Computed values

1. TiSi in Cmmm, No. 65, biaxially strained by +1.5% in the (001) plane: GGA-PBEsol electronic DOS in a window of about ±0.2 eV centered on the Fermi energy 0.562 states/eV per atom, E_strain 4.381 meV atom⁻¹, mean biaxial stress (tension positive) 3.184 GPa
2. Fe3AlSi in Pm-3m: GGA-PBEsol (remark: doubtful) electronic DOS in a window of about ±0.2 eV centered on the Fermi energy 0.636 states/eV per atom, electron spin polarization in an energy window around EF 0.39 %
3. TiPdNi2Si4 in Pm, -2% biaxial strain in the (001) plane: revPBE electronic DOS in a window of about ±0.2 eV centered on the Fermi energy 0.591 states/eV per atom, E_strain 5.405 meV atom⁻¹, mean biaxial stress (tension positive) -3.046 GPa
4. CuSnO₂ in P4/nmm, No. 129: PBEsol+D3(BJ) electronic DOS in a window of about ±0.2 eV centered on the Fermi energy 0.396 states/eV per atom
5. ordered Ta₀.₅Nb₁.₅CN in Pmm2, No. 25: PBE+SOC (remark: doubtful: the k-mesh, or the interpolation on it, may be too coarse) electronic DOS in a window of about ±0.2 eV centered on the Fermi energy 0.455 states/eV per atom
6. Al₂IrCo in P4/mmm, No. 123: LDA electronic DOS in a window of about ±0.2 eV centered on the Fermi energy 0.385 states/eV per atom, average vF 3.414 10⁵ m/s, largest atomic spin magnetic moment 0.000 μB
7. AlCoAg₂ in P4/mmm, No. 123, at 6 gigapascals: WC (remark: doubtful) electronic DOS in a window of about ±0.2 eV centered on the Fermi energy 0.553 states/eV per atom
8. HfWTi3C5 in R3m, +3% uniaxial strain along [0001], other dimensions held: GGA-PBE electronic DOS in a window of about ±0.2 eV centered on the Fermi energy 0.213 states/eV per atom
9. Cr6RuRhN2 in P4/mmm: GGA-PBE electronic DOS in a window of about ±0.2 eV centered on the Fermi energy 1.320 states/eV per atom
10. AgY in Cmcm, No. 63, using the CaAg cell parameters: PW91 electronic DOS in a window of about ±0.2 eV centered on the Fermi energy 1.123 states/eV per atom, average vF 3.049 10⁵ m/s
11. Ta3Te4 in C2/m: r2SCAN+SOC electronic DOS in a window of about ±0.2 eV centered on the Fermi energy 0.491 states/eV per atom
12. ordered InP₀.₅Sb₀.₅ in P4̄m2, No. 115: GGA-PBE electronic DOS in a window of about ±0.2 eV centered on the Fermi energy 0.406 states/eV per atom